Calculated properties

GAM predicts that a substitutional thallium impurity at the mercury site (site 1 of 3) in tetragonal Cd2Hg5Te7 [I-4m2, no. 119] (1 of 10 replaced) (remark: doubtful: it includes the strain energy of another functional's geometry) has a substitution energy of 0.02 eV.

DFT (PBEsol) gives monoclinic La4Pd3PtSi4 [C2, no. 5] a V/N of 21.7 Å³ per atom.

r2SCAN meta-GGA predicts that a neutral magnesium-on-niobium antisite in cubic Mg2NbIr [F-43m, no. 216] (64-site supercell, all Δμ = 0 relative to the elemental phases) has a formation energy of 0.80 eV.

HSE06 hybrid DFT predicts that a substitutional scandium impurity at the lanthanum site in a sheet of LaTlI (1 of 8 replaced) (remark: doubtful) has a VBM depth below vacuum of 4.18 eV.

DFT (PBEsol) gives a tetragonal VNi(110) slab [P4/mmm, no. 123] (8.8 Å thick film) an E_surf of 2.99 J m⁻².

r2SCAN+D3(BJ) predicts that monoclinic ordered Ba0.5Sr0.5Tl2O2 [P2/m, no. 10] has an average distance d_avg from Sr to the 6 nearest atoms of 2.552 Å and an average distance d_avg from Ba to the 6 nearest atoms of 2.649 Å.

HSE06 hybrid DFT gives a cubic Ta4InSe4S4(001) slab [F-43m, no. 216] (15.6 Å thick film) a calculated bandgap of 0.00 eV.

r2SCAN+rVV10 predicts that Pt substituting for Ni (6-fold site) in La7Ni16 [Fmm2] (1 in 32) has a D(E) averaged from about 0.4 eV below to about 0.4 eV above EF of 0.611 states/eV per atom.

r2SCAN meta-GGA predicts that monoclinic ordered CsUO3Br0.5Cl0.5 [Pm, no. 6] has a ρ of 5.539 g/cm3, an average nearest-neighbor distance ⟨dNN⟩ of 2.287 Å, a cell length a of 7.816 Å, a length of lattice vector b of 4.163 Å, a c-axis lattice parameter of 9.104 Å and a β angle of the conventional unit cell of 105.3 deg.

r2SCAN+D3(BJ)-ATM+SOC gives a tetragonal ordered Ta0.8Nb0.2Mo(110) slab [P4/mmm, no. 123] (9.0 Å thick film) a vacuum work function of 4.62 eV.

HISS predicts that a sheet of Ta2WMoO11 [R3m] (1 layer) (remark: doubtful) has a hole effective mass (harmonic mean over directions) of 1.399 mₑ.

r2SCAN meta-GGA gives a neutral vacancy on the selenium sublattice (site 3 of 6) in monoclinic Rb2Si2Se5 [C2/c, no. 15] (36-site supercell, all Δμ = 0 relative to the elemental phases) a formation energy of 1.61 eV.

SOGGA gives Zn substituting for B (next to 3 N) in B5N4As [Imm2] (1 in 25) a D(E) averaged from about 0.4 eV below to about 0.4 eV above EF of 0.038 states/eV per atom.

DFT (PBEsol) gives a substitutional gallium impurity at the boron site in hexagonal ordered Ba0.5Sr0.5Pt4B [P6/mmm, no. 191] (1 of 6 replaced) a D(E) averaged from about 0.4 eV below to about 0.4 eV above EF of 0.509 states/eV per atom.

HSE06 hybrid DFT predicts that a tetragonal Ir3Pt(110) slab [P4/mmm, no. 123] (7.7 Å thick film) has a D(E) averaged from about 0.2 eV below to about 0.2 eV above EF of 0.968 states/eV per atom.

r2SCAN+D3(BJ) predicts that N substituting for S (site 3 of 4) in TiSn3S8 [P-3m1] (1 in 24) has a net spin magnetization integrated over the cell of 0.997 μ_B.

MACE-MPA-0+D3(BJ) (machine-learned potential) predicts that MoSSe [R3m] has a V/N of 18.9 Å³ per atom.

DFT-LDA gives a neutral vacancy on the aluminum sublattice (8-fold site) in tetragonal Rh2NiAl3 [P4/mmm, no. 123] (24-site supercell, all Δμ = 0 relative to the elemental phases) (remark: doubtful: it includes the strain energy of another functional's geometry) a formation energy of 2.99 eV.

SevenNet-0 (machine-learned potential) gives a neutral Zn-on-Mg antisite (next to 4 S) in Mg3Zn3S5Se [Cm] (36-atom cell, from the pure elements) a formation energy of 1.25 eV.

MS0 gives trigonal Zr2Ti3NbN6 [P3m1, no. 156] a D(E) averaged from about 0.4 eV below to about 0.4 eV above EF of 0.385 states/eV per atom.

r2SCAN meta-GGA predicts that orthorhombic Ga2InB3AsSb5 [Pmm2, no. 25] has a formation energy of 0.22 eV/atom.

DFT (PBEsol) predicts that a hexagonal Ti4RuAlN2(11-20) slab [P-6m2, no. 187] (4.4 Å thick film) has a vacuum work function of 3.75 eV.

r2SCAN+D3(BJ) gives orthorhombic ordered W0.5Mo0.5S2 [Cmm2, no. 35] a cell length a of 3.176 Å, a length of lattice vector b of 12.54 Å, a c-axis lattice parameter of 5.482 Å, a ρ of 6.205 g/cm3, an average nearest-neighbor distance ⟨dNN⟩ of 2.399 Å and an average interlayer spacing of 6.272 Å.

DFT (PBEsol) gives a substitutional indium impurity at the tin site (next to 2 S and 4 Se) in triclinic ordered Pb2SnS1.5Se1.5 [P1, no. 1] (1 of 4 replaced) a substitution energy of 0.25 eV.